{"formula": "tetragonal Zr2SnBaO6", "sg": "P4/mmm", "xc": "SevenNet-0 (machine-learned potential)", "volume [Å³ per atom]": 15.1}
{"formula": "cubic SnAgEr", "sg": "F-43m", "xc": "DFT-PBEsol", "volume [Å³ per atom]": 24.8}